Simulation summary

hydroxylated monoclinic HfO2(001), with 7.6 bridging OH per nm², Hf atom (in C2H6HfN; bonded to N, and to 4 O of the surface) of the adsorbed product of the step O-H* + (O)2Hf(NMe2)2* → (O)3Hf(NMe2)* + HNMe2 (earlier: Hf(NMe2)4 binds at O-H and loses NMe2 as HNMe2, then the grafted group loses NMe2 as HNMe2 to another O-H), coverage 0.95 per nm²; r²SCAN+rVV10 (remark: the product may have lower forms); bond length Hf-N 2.03 Å; shortest bond length Hf-O (to the surface) 1.94 Å; longest bond length Hf-O (to the surface) 2.09 Å; height above the adsorbate-free surface's top heavy atom 0.9 Å
amorphous indium gallium zinc oxide with an atomic ratio of In:Ga:Zn = 1:2:1, In atom (bonded to 6 O at 2.09 to 2.36 Å), quenched structure 5, no defects; HSE06 on r²SCAN geometries (remark: such values missed their lab check, which had only other elements; a learned potential made the glass); quadrupole coupling C_Q of ¹¹⁵In 248 MHz
gas-phase reaction In(NMe2)3 → In(NMe2)2 + NMe2; a collision-limit estimate on ωB97M-V//PBE0-D3(BJ) (remark: not checked against measurements); log10 of an upper bound on the high-pressure rate constant in s⁻¹ (300 °C) -0.9; log10 of an upper bound on the high-pressure rate constant in s⁻¹ (400 °C) 2.3
Si(100)-(2×1), with one F on each dimer atom, one impact of a neutral 25 eV Xe atom, incident along the normal, aimed at a point 0.1 Å from the highest Si atom, on a line that passes 0.59 Å from F 1.5 Å above the top and 0.10 Å from Si at the top, slab at 0 K, depths below the host's highest atom, negative above it; r²SCAN molecular dynamics (remark: one trajectory, not a mean); kinetic energy of the slab (at 482.3 fs) 5.03 eV; kinetic energy of the slab (at 524.3 fs) 4.36 eV
gas-phase ligand-exchange reaction SnCl₂ + AlI₃ → SnClI + AlClI₂; collision theory for hard spheres 5 Å across (remark: not checked against measurements; no saddle was found, and the real rate may be far lower); log10 of an upper bound on the rate constant in cm³ molecule⁻¹ s⁻¹ (100 °C, high-pressure limit) -9.7; log10 of an upper bound on the rate constant in cm³ molecule⁻¹ s⁻¹ (200 °C, high-pressure limit) -9.7; log10 of an upper bound on the rate constant in cm³ molecule⁻¹ s⁻¹ (300 °C, high-pressure limit) -9.6; log10 of an upper bound on the rate constant in cm³ molecule⁻¹ s⁻¹ (400 °C, high-pressure limit) -9.6
amorphous Si3N4 with 4.3 NH2 and 4.3 NH per nm², band of the symmetric C-H stretch of CH3 bonded to N (mixed with the C-H stretch of CH3 bonded to N; the lower in wavenumber of 2 such; 4 modes per cell) at the reacting site after the step N-H* + Hf(NMe2)4 → N-Hf(NMe2)3* + HNMe2, 1.2 nm² cell; DFT-PBEsol (remark: one small patch, and a learned potential made the glass; the product may have lower forms); mean length of the stretching bonds 1.114 Å
gas-phase reaction of Ta((CH₃)₃CN)(N(CH₃)₂)3 with SiHCl₃ giving Ta((CH₃)₃CN)(N(CH₃)₂)2(SiCl₃) and HN(CH₃)₂; ωB97X-D3(BJ); transition-state entropy at 298 K and 1 bar (relative to the separated reactants, singlet path, step 1 of 2) -160.0 J/(mol K); zero-point contribution to the transition-state enthalpy (relative to the separated reactants, singlet path, step 1 of 2) -3.5 kJ/mol
Br-modified Ge(100) (1.6 Br atoms/nm² added to the clean p(2×2) buckled-dimer surface), recoil ejection of GeBr from the surface, COM kick to GeBr along the outward normal, E_recoil = 6.775 eV, 3 Ge-Ge bonds to slab, group's Ge at depth 2.18 Å from topmost atom, A_cell = 1.28 nm², T = 0 K, one run; r²SCAN molecular dynamics; magnetic moment within the GeBr's atomic spheres (at 214.81 fs) 0.26 μB; magnetic moment within the GeBr's atomic spheres (at 286.25 fs) 0.34 μB